DFT results

According to DFT-PBEsol, the (110) surface of Zr4TiZn (P4/mmm) (4.4 Å film) has a density of states within about 0.2 eV of the Fermi energy of 1.290 states/eV per atom.

According to DD-RSH-CAM, Cu substituting for Mg (Cu_Mg) in AlMgNO (#29) (1/8 substitution) has a computed width of the largest electronic gap close to E_F of 5.506 eV, a computed highest occupied to lowest unoccupied eigenvalue gap of 5.506 eV, a total magnetic moment per cell of 1 μ_B and a largest on-site spin moment of 0.891 μ_B.

According to DFT-HSE06, Cu substituting for Nb in wolframite-type ScNbO4 (P2/c) (1 in 4) has a unit-cell parameter a of 4.784 Å, a unit-cell edge length b of 5.559 Å, a unit-cell edge length c of 5.063 Å, an average distance from the dopant site to its 6 nearest neighbors of 1.887 Å and a relative change in volume per atom of -3.030 %.

At the DFT-PBEsol level, the (100) surface of NbNi8 (I4/mmm) (3.7 Å film) shows a mean NN distance of 2.378 Å, a distance between the top and bottom atomic planes of the slab of 2.400 Å and a minimum interatomic distance of 2.233 Å.

At the rVV10 level, a neutral vacancy on the vanadium sublattice (v_V) in V3WZr2 (#166) (calculated in a cell of 24 atoms) shows a density of states within about 0.4 eV of the Fermi energy of 1.383 states/eV per atom.

At the mBEEF level, Pb substituting for Mg (Pb_Mg) in ordered Mg0.25Zn0.75Pd (#123) (25% Pb substitution) shows a density of states within about 0.4 eV of the Fermi energy of 0.245 states/eV per atom.

At the DFT-PBEsol level, BaO3Ta (#221) shows a bulk modulus K of 197 GPa.

According to HSE06+D3, Bi6S5SeTe3 (#8) has a crystal density of 7.038 g/cm^3, a mean NN distance of 2.830 Å, a unit-cell parameter a of 7.190 Å, a unit-cell edge length b of 12.45 Å, a unit-cell edge length c of 10.17 Å and an interaxial angle β in the conventional cell of 103.6 deg.

At the DFT-HSE06 level, neutral H in an interstitial position (H_i) in Hf2Mg2Ti (#139) (25 atoms per supercell, pure elements as reference) (remark: doubtful: it includes the strain energy of another functional's geometry) shows a formation enthalpy of -0.80 eV.

At the MACE-MPA-0 (machine-learned potential) level, NbO5Ta (#26) shows an excess enthalpy over a mechanical mixture of Pbam Ta2O5 and Pbam Nb2O5 of 0.259 meV per atom.

At the DFT-r2SCAN level, OVZr3 (#63) shows a crystal density of 6.543 g/cm^3, a mean NN distance of 2.415 Å, a unit-cell parameter a of 3.301 Å, a unit-cell edge length b of 11.74 Å, a unit-cell edge length c of 8.919 Å and an average distance from V to its 6 nearest neighbors of 2.845 Å.

According to GAM, Mo substituting for Ta (Mo_Ta) in tantalum disulphide (TaS2) (#166) (1/8 substitution) has a density of states within about 0.4 eV of the Fermi energy of 0.487 states/eV per atom.

According to DFT-r2SCAN, the (11-20) surface of TiCrC (R3m) (7.4 Å film) has a mean NN distance of 1.956 Å, a distance between the top and bottom atomic planes of the slab of 6.115 Å and a minimum interatomic distance of 1.857 Å.

According to DFT-HSE06, ordered PdTeSe0.5S0.5 (#4) has a computed width of the largest electronic gap close to E_F of 0.557 eV and a computed highest occupied to lowest unoccupied eigenvalue gap of 0.557 eV.

According to DFT-HSE06, a neutral vacancy on the Zr sublattice (V_Zr) in CHfSZr (#160) (28 atoms per supercell, pure elements as reference) (remark: doubtful: it includes the strain energy of another functional's geometry) has a formation enthalpy of 5.10 eV.

At the PBEsol+SOC level, Ti substituting for Si (Ti_Si) in dinickel orthosilicate (Ni2SiO4) (#227) (1/4 substitution) shows a total magnetic moment per cell of 15.98 μ_B, a largest on-site spin moment of 1.545 μ_B and a largest orbital moment magnitude on any atom of 0.148 μ_B.